Nb₄Ag₃ [#191] was studied in HSE, where its DOS within ~0.2 eV of E_F equals 0.756 states/eV per atom.
K₂AuBr₂Cl₂ [#65] (-1.5% biaxial strain parallel to (001), zero out-of-plane strain) was studied in vdW-DF3-opt1, where its DOS within ~0.2 eV of E_F equals 0.388 states/eV per atom, its ΔE vs. the undeformed cell equals 2.087 meV/atom and its average in-plane stress (σ_xx + σ_yy)/2 (tensile > 0) equals -0.762 GPa.
Ti₃TaIn₂ [#123] (P = 7.5 GPa) was studied in LDA, where its DOS within ~0.2 eV of E_F equals 0.688 states/eV per atom.
Within HSE, HfPt₂Au [#123] (keeping the HfPt₂Ni lattice) is found to have a DOS within ~0.2 eV of E_F of 0.707 states/eV per atom and an average Fermi velocity of 2.892 10⁵ m/s.
Within LDA, Zr₂Al [#139] (keeping the Ti₂Al lattice) is found to have a DOS within ~0.2 eV of E_F of 0.721 states/eV per atom and an average Fermi velocity of 4.463 10⁵ m/s.
Ta₃W₂Ru [#123] was studied in HSEsol, where its DOS within ~0.2 eV of E_F equals 0.357 states/eV per atom.
Within optB88-vdW, In₂Si [#140] (keeping the In₂Al lattice) is found to have a DOS within ~0.2 eV of E_F of 0.420 states/eV per atom.
MgAgZn₂ [#123] (keeping the MgPdZn₂ lattice) was studied in vdW-DF-cx, where its DOS within ~0.2 eV of E_F equals 0.277 states/eV per atom and its average Fermi velocity equals 11.87 10⁵ m/s.
Ta₄Rh [#87] was studied in MS0, where its DOS within ~0.2 eV of E_F equals 0.614 states/eV per atom.
Within HSE, InGaSb2 [P2/m] is found to have a DOS within ~0.2 eV of E_F of 0.398 states/eV per atom and an average Fermi velocity of 9.684 10⁵ m/s.
InGaBi₂ [#25] was studied in HSE, where its DOS within ~0.2 eV of E_F equals 0.354 states/eV per atom.
Within rSCAN, Pt₂Au [#71] is found to have a DOS within ~0.2 eV of E_F of 1.288 states/eV per atom and an average Fermi velocity of 3.538 10⁵ m/s.
Si₃C₂Ge [#119] was studied in LDA, where its DOS within ~0.2 eV of E_F equals 0.199 states/eV per atom.
Within r2SCAN+SOC, A15 V3Pt [Pm-3n] (+1.5% uniaxial strain along [110]) is found to have a DOS within ~0.2 eV of E_F of 1.312 states/eV per atom, a ΔE vs. the undeformed cell of 2.490 meV/atom and an axial stress under uniaxial loading (tensile positive) of 3.915 GPa.
Sc3PtZn2 [P-3m1] was studied in HSE, where its DOS within ~0.2 eV of E_F equals 0.497 states/eV per atom.
Within GGA-PBEsol, A15 V₃Sn (-0.5% strain applied along the [110] axis) is found to have a DOS within ~0.2 eV of E_F of 1.594 states/eV per atom, a ΔE vs. the undeformed cell of -0.127 meV/atom and an axial stress under uniaxial loading (tensile positive) of 0.167 GPa.
Within r²SCAN, KPdS₆Br [#149] (remark: doubtful: it relaxed to a cell whose proportions differ from the given one's by over 8%) is found to have a DOS within ~0.2 eV of E_F of 1.042 states/eV per atom.
Within HSE, Zr₃TiO [#221] is found to have a DOS within ~0.2 eV of E_F of 0.650 states/eV per atom, an isotropic shear modulus μ (Hill approximation) of 86.90 GPa, an E_Hill of 216.6 GPa, an elastic stiffness coefficient c11 of 244.6 GPa, an elastic stiffness coefficient c12 of 91.31 GPa and an elastic stiffness coefficient c44 of 94.49 GPa.
Within r²SCAN, Na2AgSn [F-43m] is found to have a DOS within ~0.2 eV of E_F of 0.392 states/eV per atom and an average Fermi velocity of 7.060 10⁵ m/s.
AuAg₂Zn [#139] (keeping the AuCu₂Zn lattice) was studied in HSEsol, where its DOS within ~0.2 eV of E_F equals 0.209 states/eV per atom and its average Fermi velocity equals 15.53 10⁵ m/s.
MgPt₂In [#139] (biaxially strained by -3% in the (001) plane) was studied in r²SCAN, where its DOS within ~0.2 eV of E_F equals 0.203 states/eV per atom, its average Fermi velocity equals 12.05 10⁵ m/s, its ΔE vs. the undeformed cell equals 22.86 meV/atom and its average in-plane stress (σ_xx + σ_yy)/2 (tensile > 0) equals -7.950 GPa.
Within r2SCAN+rVV10, NbCrCo [Imma] (at 3 GPa) is found to have a DOS within ~0.2 eV of E_F of 1.225 states/eV per atom.
orthorhombic NiGe [Pnma] (-1% biaxial strain in the (001) plane) was studied in r²SCAN, where its DOS within ~0.2 eV of E_F equals 0.320 states/eV per atom, its ΔE vs. the undeformed cell equals 1.792 meV/atom and its average in-plane stress (σ_xx + σ_yy)/2 (tensile > 0) equals -2.292 GPa.
NbB4 [P63/mmc] was studied in GGA-PBEsol, where its DOS within ~0.2 eV of E_F equals 0.294 states/eV per atom.